Calculated properties

Crystal; Symmetry; System; Theory; Result
tolbachite (CuCl2); C2/m, no. 12; nanosheet, 5 ML; LDA; computed E_gap 0.00 eV
SrBiNO5; P1, no. 1; point defect Sn_Bi, on 1 of 4 sublattice sites; DD-r2SCANH; "computed largest gap near E_F 3.299 eV; computed E_LUMO − E_HOMO 3.299 eV; net spin magnetization integrated over the cell 1 μB; largest atomic spin magnetic moment 0.150 μB"